Within r2SCAN+rVV10, C$_{2}$H$_{2}$ on the fully Si–H terminated Si(111) surface (coverage 0.87 × 10¹⁴ cm⁻², molecular state) is found to have a surface deformation energy of 0.00 eV, a distortion energy of the adsorbate, E$_{dist}$,ads of 0.00 eV, an interaction energy between the distorted adsorbate and distorted surface of -0.10 eV, a nonlocal correlation contribution to the adsorption energy (dispersion) of -0.08 eV, a zero-point energy change upon adsorption (ΔZPE) of 0.01 eV and a highest harmonic wavenumber of the adsorbate of 3512 cm^-1.